In2Y6C (space group Fm-3m) by r²SCAN -> ħω_p (intraband, unscreened) 2.15 eV, lowest plasmon frequency 12.90 eV, plasmonic quality factor −ε_1/ε_2 at 633 nm 0.06, solar energy absorption of an opaque layer 50 %, visible light transmittance of a 10 nm film 35 %, mean interband ε″ (800–2500 nm) 28